alpha-Al2O3 [R-3c], K migration by the interstitial mechanism, path: the lowest for long-range travel within one plane, charge +1 by r²SCAN (remark: a rival form or path lies close; it may have changed its form; not checked against measurements) → Em at +2% biaxial (001) in-plane strain 3.041 eV